- CrRuP in Pnma: WC magnetic moment 0.0 μ_B/atom
- V3Te2Se2 in C2/m, FM ordering: HSE06 calculated energy band gap 0.0 eV